First-principles data

Within GGA-PBEsol, CdZn<sub>5</sub>O<sub>6</sub> (space group Pmm2) (biaxially strained by +1.6% in the (001) plane) is found to have a m<sub>h</sub>* (harmonic average over directions) of 0.243 m0.